{"formula": "cubic intermetallic ZrOs", "sg": "Pm-3m", "case": "at the r2SCAN equilibrium geometry", "xc": "LAK", "product ρλ of resistivity and mean free path (constant mean free path) [×10⁻¹⁶ Ω m²]": 22.5}
{"formula": "Pb2ZrTiO6", "sg": "R3m", "case": "interstitial F, with the pure elements as reservoirs", "xc": "DFT-HSE06", "remark": "a lower state may be missing; not checked against measurements", "formation energy with Fermi level in mid gap [eV]": -1.14, "most stable charge with Fermi level in mid gap [e]": -1, "formation energy with Fermi level at valence band top (charge -1) [eV]": 0.83}